{"formula": "gas-phase reaction BCpCl2 → BCpCl + Cl", "xc": "CCSD(T)//PBE0-D3(BJ)", "remark": "not checked against measurements", "reaction enthalpy for bond cleavage at 298 K [kJ mol⁻¹]": 492.1}
{"formula": "H2O impurity (one molecule, intact or as two OH) in amorphous 2:1:2 In-Ga-Zn oxide", "xc": "DD-PBE0", "remark": "a learned potential made the glass; not checked against measurements, and a related check on crystals missed", "standard deviation over sites beside voids of the energy as two hydroxyls less that as the whole molecule [eV]": 0.27}
{"formula": "α-cristobalite SiO2(101) with a single-silanol density of 4.9 × 10^14 cm⁻²", "case": "etch step (*O)3SiF + HF(g) → (*O)2SiF2 + *OH (HF breaking the Si-O back bond, with a neighbouring group of the surface as the proton's relay), simulation cell with a 1.63 nm² cross-section parallel to the surface", "xc": "transition-state theory on ωB97M-V//r2SCAN+rVV10", "remark": "r2SCAN+rVV10 missed its lab check on barriers", "log10 of the gas-surface reaction rate per open site in s⁻¹ at 1 Torr and 25 °C, gas phase as the initial state": -21.0, "log10 of the gas-surface reaction rate per open site in s⁻¹ at 1 Torr and 250 °C, gas phase as the initial state": -11.3, "log10 of the gas-surface reaction rate per open site in s⁻¹ at 1 Torr and 600 °C, gas phase as the initial state": -6.2, "log10 of the rate coefficient in s⁻¹ for crossing the activation barrier from the adsorbed state, 25 °C": -20.2, "log10 of the rate coefficient in s⁻¹ for crossing the activation barrier from the adsorbed state, 250 °C": -6.6, "log10 of the rate coefficient in s⁻¹ for crossing the activation barrier from the adsorbed state, 600 °C": 0.6}
{"formula": "gas-phase dissociative ionization e⁻ + AsHMe2 → AsHMe + CH3⁺ + 2 e⁻", "xc": "ωB97M-V//ωB97X-D3(BJ)", "remark": "not checked against measurements", "thermochemical threshold at 0 K [eV]": 12.43}
{"formula": "Cu2O(100) with 5.6 bridging OH/nm² (model of native copper oxide)", "case": "reaction RuO4 → RuO3* + O*, cell footprint 1.43 nm², gas pressure set to 10 Pa", "xc": "transition-state theory on rev-vdW-DF2//r2SCAN+rVV10", "remark": "this method missed its lab check on sticking probabilities; a lower path may exist; a spin crossing wasn't calculated; a structure isn't fully relaxed; an electron probably moves on adsorption; its electronic state is in doubt; the product can fall back, so it assumes a further step that takes 1 s; with estimated vibrations", "log10 of net reaction events per site per second at 150 °C, disregarding competing reactions": -13.0, "log10 of net reaction events per site per second at 250 °C, disregarding competing reactions": -10.7, "log10 of net reaction events per site per second at 350 °C, disregarding competing reactions": -9.6, "log10 of net reaction events per site per second at 450 °C, disregarding competing reactions": -9.9}
{"formula": "acetone adsorbed on Si0.5Ge0.5(100)-(2×1), with one H on each dimer atom", "case": "adsorbed as the whole molecule, 0.82 per square nanometre", "xc": "HSE06-D3//r2SCAN+rVV10", "remark": "not checked against measurements; one random arrangement of the alloy; at best metastable, as a reacted form is lower in r2SCAN+rVV10", "E_slab+ads − E_slab − E_ads,free [eV]": -0.39}
{"formula": "Hf1 O4 Si1", "sg": "I41/amd", "case": "vacancy–H complex (v_Hf–H_i), q = 0, S = 1/2, approximately C1 symmetry", "xc": "HSE06", "remark": "this charge is never the stable one", "net unpaired spin on all hydrogen atoms combined [electrons]": 0.00, "net unpaired spin on all hafnium atoms combined [electrons]": -0.01, "net unpaired spin on all oxygen atoms combined [electrons]": 1.01, "net unpaired spin on all silicon atoms combined [electrons]": -0.01}
{"formula": "reaction Ru(PhEt)(chd)* + O* → Ru(chd)* + cyclo[C(CH2CH3)CH(O)CHCHCHCH]* on Ru(10-15)", "case": "PhEt: ethylbenzene, chd: 1,3-cyclohexadiene", "xc": "harmonic transition-state theory on rev-vdW-DF2", "remark": "this method missed its lab check on barriers; a bond is so stretched that an adsorbate may be little more than its pieces; the saddle is only one stage's, and another may be higher; the barrier may be far too high, as the path may not begin at the reactant's lowest pose; the path may not begin at the reactant's pose; DFT didn't follow the whole path", "common logarithm of the rate constant of the forward reaction in s⁻¹ per site, at 200 °C and unit coverages": -15.2, "common logarithm of the rate constant of the forward reaction in s⁻¹ per site, at 300 °C and unit coverages": -10.3, "common logarithm of the rate constant of the forward reaction in s⁻¹ per site, at 400 °C and unit coverages": -6.8}
{"formula": "H interstitial in 10:1:1 (In:Ga:Zn) amorphous In-Ga-Zn oxide", "case": "averaged over samples", "xc": "HSE06", "remark": "a learned potential made the glass; the activation energy is too high, to judge by measurements", "percolation threshold energy for long-range hopping above the most stable site, charge state +1 [eV]": 1.54}
{"formula": "glassy InGaZnO4", "case": "In atom (bonded to 6 O; 3.15 Å from the defect) at interstitial H (charge +1; as a hydroxyl; nearest metals Ga at 2.4 Å, Zn at 2.5 Å, Zn at 2.7 Å, Zn at 2.8 Å and Ga at 3.0 Å)", "xc": "HSE06 on r2SCAN geometries", "remark": "such values missed their lab check, which had only other elements; a learned potential made the glass", "¹¹⁵In quadrupolar coupling constant C_Q [MHz]": -95}
{"formula": "H on the O sublattice at the 180° domain boundary on (100) in polar orthorhombic HfO2 (Pca2_1, No. 29)", "case": "with the tetragonal pattern reversed and the polar layers in register, charge +1, defect at (0.25, 0.75, 0.25) of the non-polar parent's cell, 3-fold O site, one defect per 51 Å² of wall", "xc": "r2SCAN on r2SCAN+rVV10 geometries", "remark": "not checked against measurements; the wall slides freely from some places; uncorrected for its images' field, which can attract the wall", "energy of attraction between the defect and the domain wall (negative if they repel) [eV]": 0.431}
{"formula": "dissociative electron attachment to gas-phase WO2Cl2 yielding Cl⁻ and WO2Cl", "xc": "ωB97M-V//ωB97X-D3(BJ)", "remark": "not checked against measurements", "thermochemical threshold at 0 K [eV]": 0.96}
{"formula": "rutile SnO2", "sg": "P42/mnm", "case": "Zn on Sn's site, charge -2, no free-carrier scattering, 1e20 defects/cm³, averaged over directions", "xc": "PBEsol (partly with r2SCAN force constants) + T-matrix and Boltzmann transport", "remark": "the same calculation in r2SCAN missed its lab check on dopants that give free carriers; the defect's scattering is probably a little low; the change in the bonds probably reaches beyond the atoms calculated", "suppression of the phonon thermal conductivity at 300 K [%]": 16, "Δ(1/κ) at 300 K [m K/kW]": 5.0}
{"formula": "substitutional nitrogen impurity (N_O) in an amorphous oxide of In and Zn in the atomic ratio 1:3", "case": "n-type limit (EF at the CBM), ½N2 and ½O2 reservoirs, O site with pre-defect bonds Zn–O 1.98, 2.03, 2.04 Å and In–O 2.06 Å", "xc": "HSE06 (relaxed in HSE06)", "remark": "a learned potential made the glass; not checked against measurements, and a related check on crystals missed; one site in one model", "formation energy of the defect in the +1 charge state [eV]": 5.28, "formation energy of the defect in the 0 charge state [eV]": 4.78, "formation energy of the defect in the -1 charge state [eV]": 4.18}
{"formula": "the gas-phase ligand exchange Pt(CH3)2(cod) + AlH3 → PtH(CH3)(cod) + AlH2(CH3)", "case": "cod: 1,5-cyclooctadiene", "xc": "PW6B95-D3(BJ)//ωB97X-D3(BJ)", "remark": "not checked against measurements; one step's saddle wasn't found in DFT", "298 K enthalpy of the transition structure for elementary step 1 of 2 on the singlet PES relative to infinitely separated reactants [kJ mol⁻¹]": -60.8}
{"formula": "amorphous indium gallium zinc oxide with an atomic ratio of In:Ga:Zn = 4:1:1", "case": "In atom (neighbours O at 2.01, 2.06, 2.20, 2.22 and 2.36 Å; nearest metal In at 3.08 Å; 2.27 Å from the defect) at an O vacancy (charge +1; the missing O was bonded to 1 In, 1 Ga and 2 Zn; nearest metals Ga at 1.8 Å, In at 2.3 Å, Zn at 2.3 Å, Zn at 2.5 Å and Zn at 3.4 Å)", "xc": "LAK on r2SCAN geometries", "remark": "a learned potential made the glass; it may ionize in a larger cell; this form is never the stable one in HSE06", "integrated s spin density within the atom's PAW sphere [electrons]": 0.006, "p-orbital spin population in the atom's PAW sphere [electrons]": 0.013, "spin-up minus spin-down d occupation in the atom's PAW sphere [electrons]": 0.010}
{"formula": "single aluminum adatom on suspended monolayer MoTe2 (1H polytype) without defects", "xc": "r2SCAN+rVV10", "remark": "this method missed its lab check", "adsorption energy at the most stable site, relative to the isolated atom (positive = bound) [eV]": 2.01, "energy of the transition state for crossing the sheet, with the free atom as zero [eV]": -0.01, "lowest-energy-site energy with respect to bulk aluminum [eV]": 1.72, "transition-state energy for passing through the sheet, relative to bulk Al [eV]": 3.72}
{"formula": "glassy In2O3", "case": "In atom (bonded to 5 O; 3.67 Å from the defect) at interstitial H (charge -1; as a hydroxyl; nearest metals In at 2.9 Å, In at 2.9 Å, In at 2.9 Å, In at 3.0 Å and In at 3.0 Å)", "xc": "HSE06 on r2SCAN geometries", "remark": "such values missed their lab check, which had only other elements; a learned potential made the glass; it may ionize in a larger cell; metals trap two of the electrons, and in HSE06 such forms are almost never as stable as charge +1; includes a lasting rearrangement of the glass", "¹¹⁵In quadrupolar coupling constant C_Q [MHz]": 125}
{"formula": "clean W(110)", "case": "reaction Hf(NMe2)4 → C8H23HfN4* + H* (by C-H scission; Hf(NMe2)4 = tetrakis(dimethylamido)hafnium) at a full inhibitor layer of 1,3-diisopropylimidazol-2-ylidene (bound by IiPr → C9H15N2* + ½ H2; 1.3 per nm²), cell footprint 1.48 nm², gas pressure set to 10 Pa", "xc": "transition-state theory on rev-vdW-DF2//r2SCAN+rVV10", "remark": "not checked against measurements; with estimated vibrations", "Arrhenius activation energy referenced to the adsorbed state at 250 °C [eV]": 0.47, "log10 of the rate constant from the adsorbed state in s⁻¹ at 250 °C": 4.0, "log kb (base 10, backward reaction, s⁻¹) at 250 °C": 1.8, "log10 γ (γ = reaction probability per collision) at 250 °C": -7.3}
{"formula": "zinc-blende ZnTe", "case": "O at the Te position", "xc": "r2SCAN+rVV10", "QTAIM charge of the O atom with the defect in the 0 charge state [e]": -1.25, "QTAIM charge of the O atom with the defect in the -1 charge state [e]": -1.27, "QTAIM charge of the O atom with the defect in the -2 charge state [e]": -1.27}
{"formula": "CH3N(CH)CHCN(CH2)CH3 adsorbed on Co(0001)", "xc": "r2SCAN+rVV10//rev-vdW-DF2", "remark": "the same calculation in rev-vdW-DF2 missed its lab check; its magnetic state may differ from rev-vdW-DF2's", "formation energy referenced to gas-phase CH4, NH3 and H2 [eV]": 7.43}
{"formula": "wurtzite Al0.83Sc0.17N doped with 8.33% Lu on the cation sites", "case": "cell and ions relaxed to zero stress, single Al36Sc8Lu4N48 SQS cell", "xc": "PBEsol", "piezoelectrically stiffened longitudinal sound velocity along the c axis [km s⁻¹]": 8.16}
{"formula": "monoclinic Ga2O3", "case": "N in an interstitial position, charge 0, spin 1/2, about C1 symmetry, nucleus: O with 3 Ga at 1.83 to 1.95 Å, 2.74 Å from the atom with the most spin", "xc": "r2SCAN on HSE06 geometries", "¹⁷O CQ [MHz]": 6.49, "local spin population from Voronoi analysis [electrons]": 0.014}
{"formula": "scission of surface-bound CHCHCCCHCHC into surface-bound CCHCHC and CHCHC on Ir(211)", "xc": "rev-vdW-DF2", "remark": "not checked against measurements", "ΔE of reaction with adsorbates at infinite separation [eV]": -0.76}